Compound, Space group, System, Functional, Ionization energy [eV]
WSTe, Pm, "sheet, 2 layers", HSE06+D3, 5.25
LiAlSe2, Pna21, "(010) surface, 12.4 Å film", HSEsol, 6.89
ordered CdSe0.5Te0.5, #129, "(100) slab, t_film = 8.3 Å", PBEsol, 4.72
BaLi2GeO4, #121, "(100) slab, t_film = 10.8 Å", r2SCAN, 6.05